DFT results

TaCa2N3 (Cmc21); r2SCAN; E_form -1.43 eV atom⁻¹
CsCeZnS3 (Cmcm); r²SCAN+rVV10; atomic volume 28.6 A^3/atom
RuY8 (P-62m); r2SCAN; atomic volume 30.1 A^3/atom
LaMgIn (P-62m); r2SCAN; real part ε1 of the complex permittivity for 633 nm light -6.5; ε″(633 nm) 28
spinel TiCrCuS4 (Imma); r2SCAN; ⟨V_Bader⟩(Cu) 13.4 Å^3; ⟨V_Bader⟩(Cr) 9.7 Å^3; ⟨V_Bader⟩(Ti) 8.9 Å^3; ⟨V_Bader⟩(S) 22.7 Å^3
CuPSe (Pnma); r2SCAN; E_form -0.18 eV atom⁻¹
Cu2SrS2 (I4/mmm); r2SCAN; elastic stiffness C11 152 GPa; elastic stiffness C12 27.2 GPa; elastic stiffness C13 50.1 GPa; elastic stiffness C33 135 GPa; elastic stiffness C44 17.5 GPa; elastic stiffness C66 22.0 GPa
AuHoBaTe3 (Cmcm); r²SCAN+rVV10; electron effective mass for density of states calculations 0.97 mₑ; conduction-band effective DOS at 300 K 2.4e+19 cm⁻³; energy distance from the lowest conduction band to the next 0.10 eV; mh* 0.37 mₑ; hole DOS effective mass 0.44 mₑ; effective DOS Nv (T = 300 K) 7.3e+18 cm⁻³
Ga2In2Ba (I4/mmm); r2SCAN; ε2^inter(0.5 eV) 48; ε2^inter(0.75 eV) 38; ε2^inter(1 eV) 24; ε2^inter(1.25 eV) 22; ε2^inter(1.5 eV) 25; ε2^inter(2 eV) 20
YS2H (P21/m); r2SCAN; r2SCAN band gap without spin-orbit coupling 2.44 eV
C3H6N10O (P21/c); r²SCAN+rVV10 shifted to the HSE06 gap; calculated absorption onset relative to the band gap 0.08 eV; direct absorption onset at α = 10 μm⁻¹ 2.63 eV; absorption coefficient at 589 nm from direct transitions 0.00 per μm; ideal solar cell efficiency for a 0.5 μm thick absorber with direct absorption only 14.8 %
MgCd2P2O8 (P-1); r2SCAN; Mg-site Vzz 5.40 ×10²¹ V/m²; magnesium electric field gradient (EFG) asymmetry parameter 0.13; size of the Mg NMR quadrupolar coupling CQ 26.0 MHz; highest Mg NQR frequency 7.77 MHz; Cd-site Vzz -7.07 ×10²¹ V/m²; cadmium electric field gradient (EFG) asymmetry parameter 0.89